First-principles data

crystal & symmetry & functional & result \\
\hline
monoclinic RbH$_{5}$ & C2/m & DFT (r2SCAN) & H–H nearest-neighbor distance 0.77 Å; first-neighbor distance r(Rb–H) 2.76 Å \\
orthorhombic OsHgY$_{2}$O$_{8}$ & Cmmm & r2SCAN shifted to the HSE06 gap & calculated onset energy in excess of the band gap E$_{g}$ 0.17 eV; optical absorption edge at 10 μm⁻¹ (direct transitions only) 1.74 eV; ideal solar cell efficiency for a 0.5 μm thick absorber with direct absorption only 27.5 % \\
rhombohedral HgK$_{2}$Rb$_{2}$P$_{2}$ & R-3m & r2SCAN+rVV10 shifted to the HSE06 gap & calculated onset energy in excess of the band gap E$_{g}$ 0.70 eV; optical absorption edge at 10 μm⁻¹ (direct transitions only) 2.51 eV; direct optical absorption coefficient α at λ = 589 nm 0.63 per μm; ideal solar cell efficiency for a 0.5 μm thick absorber with direct absorption only 14.1 % \\
kieserite-type CoSO$_{4}$·H$_{2}$O & - & r2SCAN+U & largest local spin moment inside an integration sphere 2.63 Bohr magnetons; ΔE (lowest non-altermagnetic order minus lowest altermagnetic order) -2.4 meV per magnetic atom \\
rhombohedral CeBr$_{2}$F & R3m & r2SCAN+rVV10 & Ce 5d orbital occupancy per atom 1.2; occupied Ce 5d band centre relative to the VBM -4.41 eV; Ce 4f orbital occupancy per atom 1.2; occupied Ce 4f band centre relative to the VBM -0.29 eV; Br 4p orbital occupancy per atom 5.3; occupied Br 4p band centre relative to the VBM -3.00 eV \\
orthorhombic SnMgCu$_{2}$Te$_{4}$ & Pmn2$_{1}$ & r2SCAN+rVV10 & volume 29.5 Å³/atom \\
tetragonal PdRh$_{2}$Sb & P4/mmm & DFT (r2SCAN) & density of states at the Fermi level 0.81 per eV per atom \\
orthorhombic Ba$_{3}$GeSe$_{4}$ & Pmn2$_{1}$ & r2SCAN+rVV10 & Ba 5p orbital occupancy per atom 6.0; occupied Ba 5p band centre relative to the VBM -12.25 eV; Ge 4s orbital occupancy per atom 1.8; occupied Ge 4s band centre relative to the VBM -6.25 eV; Ge 4p orbital occupancy per atom 2.0; Se 4p orbital occupancy per atom 5.2 \\
monoclinic PdAg$_{3}$Br$_{7}$ & Cm & r2SCAN+rVV10 & m$_{e}$* 0.73 m_0 \\
orthorhombic La$_{2}$SiP & Cmcm & r2SCAN+rVV10 & avg. Bader charge (La) 1.49 e; avg. Bader charge (Si) -1.17 e; avg. Bader charge (P) -1.81 e \\
monoclinic InAgGe$_{2}$O$_{6}$ & C2/c & DFT (r2SCAN) & ΔH$_{f}$ -1.50 eV atom⁻¹ \\
CsAcTiO4 & P21/m & DFT (r2SCAN) & r2SCAN E$_{g}$ w/o SOC 4.72 eV \\